Simulation summary

Compound & Theory & Result \\
\hline
(10-11) ruthenium grain boundary containing an interstitial sulfur impurity in cavity 2 & LDA (VASP, on a learned potential's structure, mesh ang: 32) & E$_{seg}$ per defect -1.17 eV; interfacial energy of the grain boundary -0.8 J/m2 \\
a (10-15) grain boundary in Ru, second form, with O in hole 3 & LDA (VASP, on a learned potential's structure) & E$_{seg}$ per defect -2.43 eV \\
Σ17(410) grain boundary in Cu (structure 2) with C at interstitial site 2 & r²SCAN (our DFT code, on a learned potential's structure, mesh ang: 32) & E$_{seg}$ per defect -0.58 eV \\
(11-22) ruthenium grain boundary containing an interstitial carbon impurity in cavity 1 & r2SCAN & E$_{seg}$ per defect -1.01 eV; interfacial energy of the grain boundary 0.1 J/m2; excess volume V$_{ex}$ 0.290 Å \\